First-principles data

crystal	space group	theory	remark	enthalpy of mixing ΔH_mix from the R3m end members In3Ga2P2As3 and In3Al2P2As3 [meV atom⁻¹]
In3AlGaP2As3	Pm, no. 6	PBE0	doubtful: it includes the strain energy of another functional's geometry	0.333